Formula & Space group & Theory & Work function [eV] \\
\hline
(0001)-oriented Hf2ScLaN4 surface & R-3m, rhombohedral & r2SCAN & 3.11 \\